Within PBEsol, the V_Al⁰ defect (site 2 of 2) in trigonal YScIn2Al2N6 [P3m1, No. 156] (pure-element reservoirs, 36-atom supercell) is found to have a defect formation energy of 7.5 eV.
monoclinic intermetallic Ti3CuAl2 [P2/m, No. 10] was studied in LDA, where its theoretical band gap equals 0.0 eV.